Calculated properties

r2SCAN+rVV10 run on SiO₂(101) surface (α-cristobalite) bearing 4.9 OH/nm² as single silanols, reaction O-AlMe(OiPr)* + H → O-AlMe(OCMe2)* + H2 (hydrogen abstraction by a radical; following O-H* + AlMe2(OiPr) → O-AlMe(OiPr)* + CH4; the grafted Al is bonded to one O and one OH of the surface), 1.63 nm² cell (remark: not checked against measurements) finished: activation energy from the adsorbed state = 0.00 eV, relative energy of the transition state (zero = separated reactants) = -0.08 eV, reverse reaction barrier relative to the adsorbed product state = 0.54 eV, energetic span δE, max(Ej − Ei) with state j after state i, desorption included = 0.07 eV